Computed values

When an O atom (bonded to 3 In; 3.76 Å from the defect) at an O vacancy holding one H (charge -1; as H on metal; the missing O was bonded to 1 In and 3 Ga; nearest metals Ga at 1.7 Å, Ga at 1.9 Å, Ga at 2.2 Å, In at 2.5 Å and Ga at 3.4 Å) in amorphous In-Ga-O with In:Ga = 1:2 is calculated with r2SCAN (remark: such values missed their lab check; a learned potential made the glass; it may ionize in a larger cell; metals trap two of the electrons, and in HSE06 such forms are almost never as stable as charge +1), the C_Q (e²qQ/h) of ¹⁷O is 4.51 MHz and the electric field gradient asymmetry parameter is 0.78.

We ran r2SCAN with semicore states on an O atom (bonded to 3 Ga at 1.84 to 1.97 Å) in amorphous In-Ga-O with In:Ga = 1:5 (defect-free quenched configuration #8) (remark: such values missed their lab check; a learned potential made the glass) and found that its C_Q (e²qQ/h) of ¹⁷O is 7.05 MHz.

We ran r2SCAN with semicore states on an O atom (bonded to 3 In and 1 Zn at 2.00 to 2.28 Å) in In-Ga-Zn oxide (amorphous, 5:1:6 metal atomic ratio) (defect-free quenched configuration #5) (remark: such values missed their lab check; a learned potential made the glass; the sign means little, as η is near 1) and found that its C_Q (e²qQ/h) of ¹⁷O is 1.76 MHz.

We ran HSE06 on r2SCAN geometries on an O atom (bonded to 1 In and 2 Ga; 3.23 Å from the defect) at an O vacancy holding one H (charge +1; as H on metal; the missing O was bonded to 1 In, 1 Ga and 1 Zn; nearest metals Ga at 1.8 Å, Zn at 2.3 Å, In at 2.6 Å, Ga at 3.2 Å and Zn at 3.3 Å) in In-Ga-Zn oxide (amorphous, 1:2:1 metal atomic ratio) (remark: such values missed their lab check; a learned potential made the glass) and found that its C_Q (e²qQ/h) of ¹⁷O is 6.46 MHz.

We ran r2SCAN with semicore states on an O atom (bonded to 3 Ga and 1 Zn at 1.92 to 2.10 Å) in amorphous Ga-Zn-O with Ga:Zn = 1:1 (defect-free quenched configuration #3) (remark: such values missed their lab check; a learned potential made the glass) and found that its C_Q (e²qQ/h) of ¹⁷O is -3.05 MHz.

When an O atom (bonded to 3 Ga; 2.66 Å from the defect) (the lower in coupling of 2 such) at an O vacancy holding two H (charge 0; as two H on metals; the missing O was bonded to 3 Ga; nearest metals Ga at 1.7 Å, Ga at 1.9 Å, Ga at 2.3 Å, Ga at 3.3 Å and Ga at 3.4 Å) in amorphous Ga-Zn oxide (Ga:Zn = 5:1) is calculated with r2SCAN (remark: such values missed their lab check; a learned potential made the glass), the C_Q (e²qQ/h) of ¹⁷O is 4.02 MHz and the electric field gradient asymmetry parameter is 0.43.

We ran HSE06 on r2SCAN geometries on an O atom (bonded to 1 In and 2 Ga; 2.99 Å from the defect) at an O vacancy (charge 0; the missing O was bonded to 1 In and 2 Ga; nearest metals Ga at 1.5 Å, In at 1.9 Å, Ga at 2.4 Å, Ga at 3.3 Å and Ga at 3.7 Å) in In-Ga-Zn oxide (amorphous, 2:3:1 metal atomic ratio) (remark: such values missed their lab check; a learned potential made the glass) and found that its C_Q (e²qQ/h) of ¹⁷O is 2.87 MHz.

We ran r2SCAN on an O atom (bonded to 1 In and 2 Ga; 3.16 Å from the defect) at an O vacancy (charge +2; the missing O was bonded to 2 In and 1 Ga; nearest metals Ga at 2.1 Å, In at 2.3 Å, In at 2.4 Å, In at 3.4 Å and In at 3.6 Å) in amorphous In-Ga-O with In:Ga = 2:1 (remark: such values missed their lab check; a learned potential made the glass) and found that its C_Q (e²qQ/h) of ¹⁷O is 6.07 MHz and its electric field gradient asymmetry parameter is 0.42.

When an O atom (bonded to 3 Ga at 1.87 to 1.93 Å) in amorphous In-Ga-Zn oxide (In:Ga:Zn = 1:4:1) (defect-free, quenched sample 5) is calculated with LAK on r2SCAN geometries (remark: such values missed their lab check; a learned potential made the glass), the C_Q (e²qQ/h) of ¹⁷O is 5.64 MHz.

We ran r2SCAN on an O atom (neighbours Ga at 1.87 Å (which has 4 O), Ga at 1.89 Å (4 O), Zn at 2.10 Å (4 O); 2.52 Å from the defect) at an O vacancy with one H 3.9 Å away (charge -1; as H on metal; the missing O was bonded to 2 Ga and 1 Zn; the metals nearest to the vacant site are Zn at 1.2 Å, Ga at 1.8 Å, Ga at 2.2 Å, Zn at 3.1 Å and Zn at 3.6 Å) in In-Ga-Zn oxide (amorphous, 1:3:2 metal atomic ratio) (remark: such values missed their lab check; a learned potential made the glass; metals trap two of the electrons, and in HSE06 such forms are almost never as stable as charge +1; includes a lasting rearrangement of the glass) and found that its C_Q (e²qQ/h) of ¹⁷O is 6.31 MHz and its electric field gradient asymmetry parameter is 0.71.

When an O atom (bonded to 2 In, 1 Ga and 1 Zn; 3.00 Å from the defect) at interstitial H (charge +1; as a hydroxyl; nearest metals Ga at 2.5 Å, In at 2.6 Å, In at 2.7 Å, In at 2.8 Å and In at 2.8 Å) in amorphous In-Ga-Zn oxide (In:Ga:Zn = 3:2:1) is calculated with r2SCAN (remark: such values missed their lab check; a learned potential made the glass), the C_Q (e²qQ/h) of ¹⁷O is 3.84 MHz and the electric field gradient asymmetry parameter is 0.86.

We ran r2SCAN on an O atom (bonded to 2 In and 1 Ga; to 3 In and 1 Ga without the defect; 2.11 Å from the defect) at interstitial H (charge +1; as a hydroxyl; nearest metals Ga at 2.5 Å, In at 2.5 Å, In at 2.6 Å, In at 2.6 Å and In at 3.1 Å) in amorphous In-Ga oxide (In:Ga = 3:1) (remark: such values missed their lab check; a learned potential made the glass) and found that its C_Q (e²qQ/h) of ¹⁷O is 3.63 MHz and its electric field gradient asymmetry parameter is 0.53.